Simulation summary

Compound; Space group; System; Method; Remark; Result
aluminum; Fm-3m; pair of substitutional titanium (replacing aluminum) and interstitial hydrogen atoms, supercell with 108 lattice sites; RPBE on rescaled r²SCAN geometries; not checked against measurements; binding energy Eb in the most energetically favorable arrangement identified (positive values indicate attraction) 0.290 eV
reaction Mo(acac)3(g) + 3 BH3(g) → Mo(s) + 3 BH2OC(CH3)(CHC(CH3)(O))(g) + 3/2 H2(g); -; acac: acetylacetonate; ωB97M(2) with measured sublimation enthalpies; the same calculation in ωB97M-V missed its lab check; ΔHr at 298 K -4.77 eV
β-Si3N4(0001) with a density of 6.0 nm⁻² F and 6.0 nm⁻² NH; -; one impact of a neutral 50 eV Ar atom, perpendicular incidence, target point 0.1 Å from the highest Si, line 0.93 Å from F lying 1.1 Å above the top and 0.10 Å from Si lying 0.1 Å below the top, substrate at 0 K, depth zero at the host's highest atom and negative above it; r²SCAN molecular dynamics; one trajectory, not a mean; "instantaneous projectile kinetic energy (t = 26.1 fs) 9.23 eV; instantaneous projectile kinetic energy (t = 39.7 fs) 3.09 eV; instantaneous projectile kinetic energy (t = 58.6 fs) 2.05 eV; instantaneous projectile kinetic energy (t = 76.5 fs) 2.58 eV; instantaneous projectile kinetic energy (t = 93.5 fs) 2.90 eV; instantaneous projectile kinetic energy (t = 110.2 fs) 2.99 eV"
Co_Mo-V_Te defect pair in a free-standing 2H-MoTe2 monolayer; -; -; HSE06; "may be a broken-symmetry spin state; such sites, shapes and spins missed their lab check"; "total spin moment, charge state +2 1 Bohr magnetons; total spin moment, charge state 0 3 Bohr magnetons; total spin moment, charge state -1 2 Bohr magnetons; total spin moment, charge state -2 1 Bohr magnetons"
amorphous multicomponent oxide with In, Ga and Zn cations in a mole ratio of 4:1:1; -; "O atom (bonded to 1 In and 2 Zn; 3.13 Å from the defect) at an O vacancy holding one H (charge -1; as H on metal; the missing O was bonded to 2 In, 1 Ga and 1 Zn; nearest metals In at 1.7 Å, Ga at 1.8 Å, Zn at 2.3 Å, In at 2.5 Å and Zn at 3.8 Å)"; HSE06 on r²SCAN geometries; "such values missed their lab check; a learned potential made the glass; metals trap two of the electrons, and in HSE06 such forms are almost never as stable as charge +1"; ¹⁷O C_Q 5.38 MHz
non-crystalline Ga-Zn oxide of metal composition Ga:Zn = 1:5; -; "Zn atom (with a share of the trapped electrons; neighbours O at 1.99, 2.05 and 2.10 Å; nearest metal Zn at 2.61 Å; 1.9 Å from the defect) at an O vacancy holding one H (charge -1; as H on metal; the missing O was bonded to 4 Zn; nearest metals Zn at 1.9 Å, Zn at 2.0 Å, Zn at 2.1 Å, Zn at 2.2 Å and Zn at 3.4 Å)"; r²SCAN; "such values missed their lab check; a learned potential made the glass; it may ionize in a larger cell; metals trap two of the electrons, and in HSE06 such forms are almost never as stable as charge +1"; "⁶⁷Zn quadrupole coupling C_Q (eQV_zz/h) 10.9 MHz; η (EFG) 0.78"
hydroxylated α-Al2O3(0001), with 15.3 bridging OH per nm²; -; reaction O-H* + Al(iPr)3 → O-Al(iPr)2* + C3H8 (first ligand exchange), 1.37 nm² cell; HSE06-D3(BJ)//r²SCAN+rVV10; not checked against measurements; "adsorption energy E_ads of the reactant (negative = exothermic) -1.72 eV; net energy change from isolated reactants to isolated products -2.89 eV; overall reaction energy at the most favourable site found (isolated reactants → isolated products) -3.06 eV; ΔE (separated reactants → adsorbed products, before desorption) -3.34 eV; desorption energy E_des of the gaseous product 0.45 eV"
platinum dialuminide; Fm-3m; substitutional Bi impurity at the Al site, Δμi ≤ 0 and vacancy E_f ≥ 0 as the only bounds on the rich limits, no limits from other compounds; optB86b-vdW on r²SCAN geometries; not checked against measurements; "Bi impurity formation energy in the Pt-rich limit, referenced to bulk Bi 0.57 eV; Bi impurity formation energy in the Al-rich limit, referenced to bulk Bi 1.89 eV"
CH adsorbed on (100)-oriented CoSi with Co/Si termination after predeposition of 15.4 Si atoms/nm²; -; slab area 1.17 × 10⁻¹⁴ cm² per cell; r²SCAN+rVV10//rev-vdW-DF2; "the same calculation in rev-vdW-DF2 missed its lab check on clean surfaces; the slab's lower magnetic state isn't used"; "formation energy referenced to gas-phase CH4 and H2 0.34 eV; adsorption energy difference from the bare surface (positive if weaker) -0.90 eV"
Al8SbAs7; F-43m; Mo on Al's site, an ordered alloy, on the 16e site with 3 As + 1 Sb neighbours at a mean 2.49 Å; DD-RSH-CAM; less sure for a partly filled d or f shell; "(+1/0) donor level above the valence band 0.95 eV; (+1/0) donor level below the conduction band 0.84 eV; (0/-1) acceptor level above the valence band 1.66 eV; (0/-1) acceptor level below the conduction band 0.12 eV"
amorphous multicomponent oxide with In, Ga and Zn cations in a mole ratio of 1:4:1; -; "O atom (bonded to 3 Ga and 1 Zn; 3.33 Å from the defect) at an O vacancy holding one H (charge -1; as H on metal; the missing O was bonded to 2 Ga; nearest metals Ga at 1.9 Å, Ga at 2.3 Å, Zn at 2.6 Å, Ga at 2.9 Å and Zn at 3.0 Å)"; r²SCAN; "such values missed their lab check; a learned potential made the glass; metals trap two of the electrons, and in HSE06 such forms are almost never as stable as charge +1"; "¹⁷O C_Q -4.26 MHz; η (EFG) 0.35"
dissociation of adsorbed CH3CH(CH3)NCH2 into CH3CH(CH3)NCH* and H* on Al-terminated NiAl(100); -; -; rev-vdW-DF2; not checked against measurements; energy of reaction with all species adsorbed separately -0.33 eV
diamond (carbon); -; Be–vacancy pair, spin magnetic moments of 2 and 1 μB in charge states -2 and -3, respectively; DD-r²SCAN; "an unsure charge correction; such values missed their lab check"; "E(q = -2, Req of q = -3) − E(q = -2, Req of q = -2) 0.17 eV; SHR in charge state -2, from the geometry of charge state -3 2.6; effective phonon frequency ħΩ for charge state -2 in the -2/-3 configuration coordinate diagram 63 meV; E(q = -3, Req of q = -2) − E(q = -3, Req of q = -3) 0.17 eV; SHR in charge state -3, from the geometry of charge state -2 2.8; effective phonon frequency ħΩ for charge state -3 in the -2/-3 configuration coordinate diagram 60 meV"
monoclinic (P21/c) ZrO2 with La on 6.25% of the cation sites, Sc on 6.25% of the cation sites and compensating vacancies on 3.12% of the O sites; -; stress-free, one quasi-random Zr28La2Sc2O62 cell; r²SCAN+rVV10; not checked against measurements; "shortest cell edge in the pseudocubic setting 5.160 Å; intermediate pseudocubic lattice parameter 5.235 Å; longest pseudocubic axis 5.300 Å"
the aqueous cleavage of the Si-C bond of Si(OH)F2-CH2SiH3 (a cluster model of SiC or SiCO) by HF with H3O⁺; -; 3 further explicit waters, etchant at 1 mol/L, its parts already together, associative path; B3LYP-D4/C-PCM; this method missed its lab check; Gibbs free energy at 25 °C of the upper point relative to the lower point (points taken from the ωB97M-V barrier) 163.1 kJ/mol
titanium monosilicide; Pnma; substitutional Rh impurity at the Ti site; r²SCAN; -; "QTAIM atomic charge q(Rh) -0.67 e; atomic magnetic moment of rhodium 0 Bohr magnetons; V_rel -2.0 Å³; d_min(Rh-Si) 2.50 Å; d_min(Rh-Ti) 3.21 Å"
zinc-blende Si0.5Ge0.5; -; substitutional Co impurity at the Si site, an ordered alloy, charge -1, spin 1, about Cs symmetry, nucleus: Si with 4 Ge at 2.41 to 2.42 Å, 3.9 Å from the atom with the most spin, mean of 2 alike; PBEsol on HSE06 geometries; "rough, as it's sensitive to the k-mesh; the isotropic part lacks core polarization"; "isotropic ²⁹Si hyperfine parameter A_iso -2.96 MHz; ²⁹Si anisotropic hyperfine parameter b (with A∥ = a + 2b) 0.39 MHz"
Pt adsorbed on free-standing monolayer 1T-PtS2; -; -; rev-vdW-DF2; not checked against measurements; binding energy of the free neutral atom to the sheet (positive if bound) 3.55 eV
product complex of the gas-phase silylation Ni(tmeda)Cl2 + SiH4 → Ni(tmeda)(SiH3)Cl + HCl; -; "triplet; tmeda: tetramethylethylenediamine"; ωB97X-D3(BJ); -; "Ni-Cl bond length (bond that breaks during the reaction) 3.63 Å; MBO of the Ni–Cl bond that breaks in the reaction 0.06; H-Si bond length (bond that breaks during the reaction) 4.22 Å; MBO of the H–Si bond that breaks in the reaction 0.00; separation of the nickel and silicon atoms between which the reaction forms a bond 2.35 Å; bond order (Mayer) of the Ni–Si bond formed on going from reactants to products 0.93"
Si(111) with one Cl on each top Si atom; -; "etch step (*Si)2SiCl2 → the surface without it + SiCl2(g) (SiCl2 leaving; once the site has reacted with 1 Cl2), periodic surface cell, 1.15 nm² in area"; r²SCAN+rVV10; "this method missed its lab check on barriers; a structure isn't fully relaxed; an adsorbed atom starts beneath the surface; includes the strain of a crowded layer; its electronic state is in doubt; other bonds change too"; energy barrier of the back reaction from the adsorbed products 0.67 eV
4H-silicon carbide; P63mc; complex formed by a substitutional B impurity at the Si site and a substitutional B impurity at the Si site, 4H polytype, charge 0, C1 symmetry, atom: the defect's B with the longer distance to its nearest C, with 3 C as neighbours; r²SCAN; -; "largest eigenvalue of the on-site force-constant matrix (all other atoms held fixed) 23.0 eV/Å²; middle eigenvalue of the on-site force-constant matrix with all other atoms held fixed 22.2 eV/Å²; on-site force constant along the softest direction (all other atoms fixed) 13.3 eV/Å²"
V_Ge near the interface of HfO2/SiO2 on Si0.75Ge0.25(001) strained to Si; -; 1.7 Å into the Si0.75Ge0.25 from interface 4, the lower (001) face of Si0.75Ge0.25 against SiO2, at a site bonded to 4 Si, Fermi level at the VBM of Si0.75Ge0.25, against Ge; HISS; "one site in one model; the defect moves or rebonds away from this site; its rebonding leaves an atom further out short of a bond; not converged with the cell's size; not checked against measurements"; defect formation energy E_f for q = +2 2.53 eV
the aqueous cleavage of the Si-F bond of Si(OH)3-F by water; -; 2 further explicit waters, in pure water, an alternative to the lowest path found, associative path; ωB97M-V/C-PCM//B3LYP-D4; this method missed its lab check; Δ‡G at 25 °C (greatest increase from the reactants or any preceding local minimum) 88.9 kJ/mol
wurtzite Zn0.67Mg0.33O in which Na replaces 8.33% of the cations and 4.17% of the O sites are left vacant for charge compensation; -; fully relaxed, single Zn28Mg16Na4O46 SQS; PBEsol; not checked against measurements; "a-axis lattice constant 3.279 Å; c-axis lattice parameter 5.200 Å"
Ba-doped antipolar orthorhombic Pbca Hf0.5Zr0.5O2 with 6.25% Ba on the cation sites and 3.12% charge-compensating O vacancies on the O sites; -; epitaxially strained to the (111) plane of the polar phase at 0% biaxial strain, in its own lowest-energy orientation, single Hf15Zr15Ba2O62 SQS; HSE06 on r²SCAN+rVV10 geometries; not checked against measurements; "highest occupied energy level vs. that of the ferroelectric Pca2_1 film, aligned on the anions -0.12 eV; CBM relative to the polar Pca21 film's CBM, anion-aligned 0.05 eV"
AlN(10-10) surface with every topmost Al capped by one OH and every topmost N by one H; -; "Cl atom (bonded to Al; accepting an H bond from O; one of 3 alike) of intact adsorbed AlCl3, at a coverage of 1.08/nm²"; PBEsol ΔSCF on r²SCAN+rVV10 geometries; "not checked against measurements; the surface is metastable, as it has a lower form; a bond of the surface opens"; chemical shift ΔEb of the chlorine 2p3/2 binding energy relative to chlorine bonded to aluminum in AlCl3 vapour -2.86 eV
ferroelectric LiNbO3; R3c; Ni on Nb's site; r²SCAN with HSE06 band edges; "a charge may not be stable; this method missed its lab check on levels"; "ZPL energy for electron capture by the -2 charge state 2.75 eV; Franck–Condon relaxation energy on electron trapping by the -2 charge state 1.01 eV; mean energy of the phonons coupled to electron capture by a center of charge -2 79 meV; lower-bound estimate of the Huang–Rhys parameter S for electron trapping in charge state -2 12.8; classical barrier for nonradiative electron capture in the -2 charge state 0.75 eV; PL band width W(300 K) for electron capture by the -2 state 0.70 eV"
amorphous-phase In2O3; -; "O atom (bonded to 3 In; 3.57 Å from the defect) at interstitial H (charge +1; as a hydroxyl; nearest metals In at 2.6 Å, In at 2.7 Å, In at 3.1 Å, In at 3.3 Å and In at 3.4 Å)"; r²SCAN; "such values missed their lab check; a learned potential made the glass; includes a lasting rearrangement of the glass"; "¹⁷O C_Q -3.48 MHz; η (EFG) 0.72"
cyclo[C(CH3)(SiCl3)CHCHCHCH] adsorbed on Si-terminated ZrSi2(021) (axes c < a < b); -; -; rev-vdW-DF2; -; "shortest C-Si distance (adsorbate C, surface Si) 2.01 Å; longest intra-adsorbate C-C bond length 1.59 Å; r(C–Si) within the adsorbate 1.90 Å; r(Si–Cl) within the adsorbate 2.06 Å"
monoclinic HfO2; P21/c; Au on Hf's site, charge -3, Au relaxed off the site, like an interstitial beside a vacancy, no free-carrier scattering, 1e20 defects/cm³, averaged over directions; HSE06 (partly with r²SCAN force constants) + T-matrix and Boltzmann transport; "the same calculation in r2SCAN missed its lab check on dopants that give free carriers; the defect's scattering is probably a little low; the host's anharmonic force constants fit less well than usual"; "lattice thermal conductivity κL at 200 K 11.0 W/m·K; lattice thermal conductivity κL at 400 K 6.70 W/m·K; lattice thermal conductivity κL at 600 K 5.00 W/m·K"
boron ingress at the (10-10) face of ruthenium; -; 1.4 × 10¹⁴ B atoms/cm², migration from the most favorable site no deeper than 2.15 Å to the most favorable one 2.15–4.3 Å deep; RPBE on rescaled rev-vdW-DF2 geometries; "not checked against measurements; a host atom moved far off its site"; overall activation energy (no ZPE) 2.41 eV
non-crystalline In-Zn oxide of metal composition In:Zn = 1:1; -; "O atom (bonded to 4 In; 3.29 Å from the defect) at an O vacancy with one H 2.0 Å away (charge -1; as H on metal; the missing O was bonded to 3 In and 1 Zn; the metals nearest to the vacant site are Zn at 1.5 Å, In at 2.0 Å, In at 2.3 Å, In at 2.8 Å and In at 3.0 Å)"; r²SCAN; "not checked against measurements; a learned potential made the glass; it may ionize in a larger cell; metals trap two of the electrons, and in HSE06 such forms are almost never as stable as charge +1; without the cell's charged background, about 0.2 eV higher per unit of positive charge; with the core hole its sign may differ"; "initial-state chemical shift of the O 1s binding energy from its mean in the defect-free film 0.30 eV; ΔEB(O 1s, initial state) with respect to the same site in the defect-free cell 0.04 eV"